Simulation summary

r2SCAN on HSE06 geometries run on zinc-blende GaP in F-43m, vacancy of Ga next to a vacancy of P, charge -1, spin 1/2, about Cs symmetry, nucleus: P with 4 Ga at 2.33 to 2.38 Å, 2.33 Å from the atom with the most spin, mean of 2 alike (remark: this charge is never the stable one; the isotropic part lacks core polarization) finished: isotropic component of the phosphorus-31 hyperfine tensor = 31.4 MHz, ³¹P dipolar HFC A_dip (A∥ = A_iso + 2A_dip) = 9.75 MHz